Calculated properties

* rhombohedral KNa2IrCl6 (R3): r²SCAN+rVV10 atomic volume 25 Å3/atom
* Rb4Ac3ScS8 (R-3m): r²SCAN+rVV10 formation energy from the elements -2.1 eV atom⁻¹
* CaCu2GaGe (Imm2): r²SCAN position of the reflectivity dip 630 nm, reflectance R(λ_dip) 47 %
* tetragonal Sc2AlSnC (P4/mmm): r²SCAN mean Bader charge on scandium atoms 1.54 e, mean Bader charge on aluminum atoms 1.57 e, mean Bader charge on tin atoms -1.82 e, mean Bader charge on carbon atoms -2.82 e
* hexagonal Y10NiAl3 (P63/mmc): r²SCAN bulk modulus under hydrostatic loading 54.1 GPa
* monoclinic Cr5Te6Se2 (C2/m): r²SCAN formation energy from the elements -0.5 eV atom⁻¹
* orthorhombic In13Sn3 (Amm2): r²SCAN 5s orbital population per In atom (occupied states) 1.3, occupied In 5s band center relative to the Fermi level -4.59 eV, 5p orbital population per In atom (occupied states) 1.7, occupied In 5p band center relative to the Fermi level -3.54 eV, 5s orbital population per Sn atom (occupied states) 1.5, occupied Sn 5s band center relative to the Fermi level -6.56 eV
* rhombohedral YRh4Sn3 (R-3m): r²SCAN small-sphere absorption in water over the 400–700 nm range 17 μm²/μm³, small-sphere absorption in water over the 700–1350 nm range 7.9 μm²/μm³
* hexagonal Mg3Rh (P63cm): r²SCAN (remark: metallic, and in good metals electrons carry most of the heat) bulk-to-shear modulus ratio 2.44, longitudinal wave velocity 5.27 km/s, transverse sound velocity 2.71 km/s, Debye sound velocity v_D 3.04 km/s, T_D 342 K, κ_L,min 0.85 W m-1 K-1
* hexagonal CsVI3 (P63/mmc): r²SCAN+U+rVV10 principal EFG component V_zz at the Cs site 2.66 ×10²¹ V/m², EFG asymmetry (Cs) 0.00, unsigned quadrupole coupling constant (QCC) of Cs 0.220 MHz, highest NQR transition frequency for Cs 0.047 MHz, principal EFG component V_zz at the V site -0.191 ×10²¹ V/m², EFG asymmetry (V) 0.03
* Sr3Pt4Ga7 (C2/m): r²SCAN width of the hyperbolic region 0.00 eV, average interband dielectric loss factor ε″ over the 800–2500 nm band 51
* tetragonal SrMg6Cu2 (P4/mmm): r²SCAN calculated band gap E_g 0.0 eV